{"formula": "hexagonal Hf₂CBi", "sg": "#194", "xc": "SevenNet-0 (machine-learned potential)", "shear modulus (Hill average) [GPa]": 47.37, "Young's modulus (Hill average) [GPa]": 125.5, "elastic constant C11 [GPa]": 205.9, "elastic constant C12 [GPa]": 88.67, "elastic constant C13 [GPa]": 78.81, "elastic constant C33 [GPa]": 172.3}
{"formula": "orthorhombic Ag₂Tl", "sg": "#63", "xc": "PET-OMAD-S (machine-learned potential)", "shear modulus (Hill average) [GPa]": 15.23, "Young's modulus (Hill average) [GPa]": 42.56, "Poisson's ratio (Hill average)": 0.397, "longitudinal speed of sound in a polycrystal [km/s]": 2.740, "transverse speed of sound in a polycrystal [km/s]": 1.131, "elastic Debye temperature [K]": 141.5}
{"formula": "trigonal Ag₃RhCo₆", "sg": "#156", "xc": "MACE-MPA-0 (machine-learned potential)", "shear modulus (Hill average) [GPa]": 59.00, "Young's modulus (Hill average) [GPa]": 156.7, "elastic constant C11 [GPa]": 272.9, "elastic constant C12 [GPa]": 139.4, "elastic constant C13 [GPa]": 78.41, "elastic constant C33 [GPa]": 241.7}
{"formula": "tetragonal MgZrCoIn", "sg": "#93", "xc": "PET-OMat-S (machine-learned potential)", "shear modulus (Hill average) [GPa]": 26.54, "Young's modulus (Hill average) [GPa]": 71.84, "highest zone-centre vibration of the computed cell [cm⁻¹]": 305.7, "energy relative to the F-43m order [meV/atom]": 114.7, "Poisson's ratio (Hill average)": 0.354, "longitudinal speed of sound in a polycrystal [km/s]": 4.238}
{"formula": "orthorhombic BiTaO₄ (bismuth tantalate)", "sg": "#36", "xc": "r2SCAN", "shear modulus (Hill average) [GPa]": 43.98, "Young's modulus (Hill average) [GPa]": 112.9, "Poisson's ratio (Hill average)": 0.284, "longitudinal speed of sound in a polycrystal [km/s]": 4.017, "transverse speed of sound in a polycrystal [km/s]": 2.207}
{"formula": "monoclinic AgZnBi", "sg": "#12", "xc": "PET-OMat-S (machine-learned potential)", "shear modulus (Hill average) [GPa]": 14.62, "Young's modulus (Hill average) [GPa]": 40.20, "Poisson's ratio (Hill average)": 0.375, "longitudinal speed of sound in a polycrystal [km/s]": 2.827, "transverse speed of sound in a polycrystal [km/s]": 1.265, "elastic Debye temperature [K]": 149.0}
{"formula": "cubic VCd₁₂", "sg": "#204", "xc": "PET-OMat-S (machine-learned potential)", "shear modulus (Hill average) [GPa]": 9.18, "Young's modulus (Hill average) [GPa]": 25.78, "elastic constant C11 [GPa]": 53.45, "elastic constant C12 [GPa]": 40.96, "elastic constant C44 [GPa]": 11.88, "Poisson's ratio (Hill average)": 0.405}
{"formula": "trigonal Co₇CuNi₂", "sg": "#156", "xc": "MACE-MPA-0 (machine-learned potential)", "shear modulus (Hill average) [GPa]": 88.20, "Young's modulus (Hill average) [GPa]": 229.7, "elastic constant C11 [GPa]": 329.4, "elastic constant C12 [GPa]": 152.9, "elastic constant C13 [GPa]": 102.8, "elastic constant C33 [GPa]": 366.8}